At the Boltzmann equation in r²SCAN+U level, TbBiV2W2O12 (P21) (remark: without scattering by spins) shows a ratio of the best direction's lattice thermal conductivity to the worst's at 300 K by the Boltzmann equation in r2SCAN+U of 1.35, a lattice thermal conductivity in its worst direction at 300 K by the Boltzmann equation in r2SCAN+U of 2.02 W/(m K) and a mean lattice thermal conductivity in r2SCAN+U at 300 K of 2.41 W/(m K).

According to Boltzmann equation in r²SCAN+U, tetragonal ZrWO4 (I41/amd, #141) (remark: without scattering by spins) has a ratio of the best direction's lattice thermal conductivity to the worst's at 300 K by the Boltzmann equation in r2SCAN+U of 1.02, a lattice thermal conductivity in its worst direction at 300 K by the Boltzmann equation in r2SCAN+U of 14.37 W/(m K) and a mean lattice thermal conductivity in r2SCAN+U at 300 K of 14.5 W/(m K).

According to Boltzmann equation in r²SCAN+U, rhombohedral copper(III) oxide (Cu2O3) (R-3c, #167) (remark: without scattering by spins) has a ratio of the best direction's lattice thermal conductivity to the worst's at 300 K by the Boltzmann equation in r2SCAN+U of 1.15, a lattice thermal conductivity in its worst direction at 300 K by the Boltzmann equation in r2SCAN+U of 30.66 W/(m K) and a mean lattice thermal conductivity in r2SCAN+U at 300 K of 32.2 W/(m K).

According to Boltzmann equation in r²SCAN+U, trigonal WMo2O6 (P321, #150) (remark: without scattering by spins) has a ratio of the best direction's lattice thermal conductivity to the worst's at 300 K by the Boltzmann equation in r2SCAN+U of 1.12, a lattice thermal conductivity in its worst direction at 300 K by the Boltzmann equation in r2SCAN+U of 17.13 W/(m K) and a mean lattice thermal conductivity in r2SCAN+U at 300 K of 18.5 W/(m K).

According to Boltzmann equation in r²SCAN+U, tetragonal Mg11NiO12 (P4/mmm, #123) (remark: without scattering by spins) has a ratio of the best direction's lattice thermal conductivity to the worst's at 300 K by the Boltzmann equation in r2SCAN+U of 1.20, a lattice thermal conductivity in its worst direction at 300 K by the Boltzmann equation in r2SCAN+U of 31.32 W/(m K), a mean lattice thermal conductivity at 300 K by the Boltzmann equation in r2SCAN+U of 35.49 W/(m K) and a mean lattice thermal conductivity in r2SCAN+U at 300 K in grains of 20 nm of 10.2 W/(m K).

According to Boltzmann equation in r²SCAN+U, monoclinic La2Ni2O5 (C2/c, #15) (remark: without scattering by spins) has a ratio of the best direction's lattice thermal conductivity to the worst's at 300 K by the Boltzmann equation in r2SCAN+U of 1.39, a lattice thermal conductivity in its worst direction at 300 K by the Boltzmann equation in r2SCAN+U of 2.44 W/(m K) and a mean lattice thermal conductivity in r2SCAN+U at 300 K of 2.94 W/(m K).

At the Boltzmann equation in r²SCAN+U level, NiMnO3 (R3c) (remark: without scattering by spins) shows a ratio of the best direction's lattice thermal conductivity to the worst's at 300 K by the Boltzmann equation in r2SCAN+U of 1.09, a lattice thermal conductivity in its worst direction at 300 K by the Boltzmann equation in r2SCAN+U of 25.99 W/(m K) and a mean lattice thermal conductivity in r2SCAN+U at 300 K of 26.7 W/(m K).

According to Boltzmann equation in r²SCAN+U, monoclinic Ni2Ge3O8 (C2/m, #12) (remark: without scattering by spins) has a ratio of the best direction's lattice thermal conductivity to the worst's at 300 K by the Boltzmann equation in r2SCAN+U of 1.69, a lattice thermal conductivity in its worst direction at 300 K by the Boltzmann equation in r2SCAN+U of 13.66 W/(m K) and a mean lattice thermal conductivity in r2SCAN+U at 300 K of 18.6 W/(m K).